{"formula": "PbInI5", "sg": "P4/n", "xc": "r2SCAN+rVV10", "crystallographic density D_x [g/cc]": 5.24, "cohesive energy per atom [eV per atom]": 2.48}
{"formula": "WHgO4", "sg": "C2/c", "xc": "r²SCAN", "crystallographic density D_x [g/cc]": 9.08, "E_hull (compound itself excluded from the hull) [meV atom⁻¹]": -29, "cohesive energy per atom [eV per atom]": 5.00, "experiment": "density 9.212 g/cm³ (monoclinic)"}